First-principles data

formula	space group	theory	magnetization M [Bohr magnetons per atom]
NiTa2Cl12	P-1, No. 2	LDA+U	0.13
Ba2RuFeO6	Fm-3m, No. 225	PBEsol	0.46